Formula	Case	Functional	d_min(N_ads···Cl_surf), nonbonded [Å]
SiH3(NMe2) adsorbed on Si(100)-(2×1), with one Cl on each dimer atom	coverage 0.85 per nm², intact	r2SCAN+rVV10	3.08